Calculated properties

Q: What does HISS give for a •N≡Si2Ga dangling bond with an added F, near the interface of Si3N4 on polar-face Al0.25Ga0.75N (1.4 Å into amorphous Si3N4 from interface 1 (metal-polar Al0.25Ga0.75N(0001)/Si3N4)) (remark: one site in one model; a metastable level in HSE06; a lower structure may be missing; a nearby site is lower; a lower state of another sort isn't counted; the carrier is trapped on other atoms nearby; the same calculation in HSE06 missed its lab check)?
A: The transition level above valence band of Al0.25Ga0.75N (+1/0) is 1.00 eV.

Q: What does r²SCAN+rVV10 on rev-vdW-DF2 geometries give for an ordered monolayer of the alcohol C8H18O (R-OH → RO* + ½ H2, R = octyl) on bare RuAl(110) (5.32 molecules per nm², 2 per cell) (remark: this kind of calculation missed its lab check; r2SCAN+rVV10's magnetism here may be an artefact; such changes were mostly too negative)?
A: The change in work function on coating is -2.22 eV.

Q: What does LAK on r²SCAN geometries give for Ge-substituted BP (F-43m, B-site dopant fraction 3.12%, dopant concentration 1.3×10²¹ cm⁻³) (non-SOC calculation, ordered array of neutral impurities, host at its undoped r2SCAN lattice constants) (remark: the same calculation in HSE06 missed its lab check)?
A: The computed change in the band gap on doping (between the host-like band edges) is -0.098 eV.

Task: estimate the rev-vdW-DF2 result for the reaction Mo((CH3)3CN)2(N(CH3)2)2* + O* → Mo((CH3)3CN)2(CH3NCH2)(N(CH3)2)* + OH* on Mo(321) precovered with 7.8 O per nm² (1.67 nm² cell) (remark: this method missed its lab check on clean surfaces' barriers; the layer rearranges into a higher form than its reference, and a lower one may exist; the clean surface's cell may differ in width; the clean surface's value is doubtful).
Answer: energy of the transition state less that on the clean surface, both relative to the gas 3.18 eV